Calculated properties

We ran PBEsol on Li replacing Cu in Ag5Cu (P-3m1) (sublattice concentration 1/4) and found that its density of states within about 0.4 eV of the Fermi energy is 0.250 states/eV per atom.
When a neutral Si-site vacancy (4-fold site) in CaNiSi3 (I4mm) (calculated in a cell of 25 atoms) is calculated with r2SCAN, the density of states within about 0.4 eV of the Fermi energy is 0.309 states/eV per atom.
When a neutral S-on-Se antisite (site 2 of 3) in Hf2Ta2S5Se3 (P3m1) (36-atom cell) is calculated with rVV10, the density of states within about 0.4 eV of the Fermi energy is 0.366 states/eV per atom.
When neutral antisite Pt on the Si sublattice (3-fold site) in YPtSi2 (P21/m) (32-atom host supercell, chemical potentials taken from the elemental phases) is calculated with r2SCAN, the defect formation energy is -0.95 eV.
We ran LDA on NbCo4Ag (F-43m) and found that its formation energy is -0.05 eV per atom.
We ran r2SCAN on Al replacing B (site 2 of 2) in CuB4O7 (Cmcm) (sublattice concentration 1/16) and found that its unit-cell edge length a is 10.97 Å, its unit cell dimension b is 6.532 Å, its lattice parameter c is 5.131 Å, its average distance from the dopant site to its 4 nearest neighbors is 1.702 Å and its relative change in mean atomic volume is 2.903 %.
We ran r2SCAN on Te replacing I in SrH4O2I2 (C2/m) (sublattice concentration 1/6) and found that its calculated largest energy gap near the Fermi level is 3.047 eV and its calculated energy separation between the highest filled and lowest empty states is 0.841 eV.
When a sheet of Hf2TaS3Te3 is calculated with HSE06, the density of states within about 0.4 eV of the Fermi energy is 0.328 states/eV per atom.
When Ni replacing Co (next to 8 Co and 4 Pd) in Co5Pd3 (I4/mmm) (sublattice concentration 1/20) is calculated with LDA, the density of states within about 0.4 eV of the Fermi energy is 1.235 states/eV per atom, the spin polarization ratio near the Fermi energy is -64.31 %, the net magnetic moment of the simulation cell (spin only) is 37.45 Bohr magnetons and the largest atomic spin magnetic moment is 1.757 Bohr magnetons.
We ran SevenNet-0 (machine-learned potential) on La3Fe2Sb3O14 (R-3m) and found that its stiffness matrix element C44 is 57.83 GPa, its largest normal-mode wavenumber at the simulation cell's Brillouin-zone center is 670.3 1/cm, its Poisson's ratio (Hill) is 0.311, its polycrystalline P-wave velocity is 6.031 km s⁻¹, its polycrystalline transverse sound velocity is 3.157 km s⁻¹ and its Debye temperature derived from elastic moduli is 440.4 K.
We ran PBEsol on Er replacing Hf (site 2 of 2) in TiHf2NbO8 (Pmm2) (sublattice concentration 1/4) and found that its density of states within about 0.4 eV of the Fermi energy is 0.359 states/eV per atom, its spin polarization ratio near the Fermi energy is -48.53 %, its net magnetic moment of the simulation cell (spin only) is 2.689 Bohr magnetons and its largest atomic spin magnetic moment is 2.677 Bohr magnetons.
We ran r2SCAN+D3(BJ)-ATM on the (100) surface of SrMg2O3 (Immm) (6.7 Å film) and found that its specific surface energy is 1.60 J m⁻².